{"compound": "surface reaction RuOF4_ads → RuOF3_ads + F_ads on Ru(0001) with 11.8 × 10¹⁴ cm⁻² of preadsorbed Si", "system": "surface cell area 1.02 nm²", "method": "r²SCAN+rVV10//rev-vdW-DF2", "remark": "the same calculation in rev-vdW-DF2 missed its lab check on clean surfaces' barriers; the layer has a lower arrangement that the search missed; the surface itself rearranges; further bonds break past the saddle", "apparent activation energy relative to the gas-phase reactant [eV]": -8.17, "ΔEa,app (covered − clean), with gas-phase reference states [eV]": -3.08}
{"compound": "CH3OH(ads) → CH2OH(ads) + H(ads) on Mo(321) at a PhEt precoverage of 1.2 nm⁻²", "system": "1.67 nm² cell, PhEt: ethylbenzene", "method": "RPBE//rev-vdW-DF2", "remark": "any barrier to entering the layer is left out", "apparent activation energy relative to the gas-phase reactant [eV]": 0.63}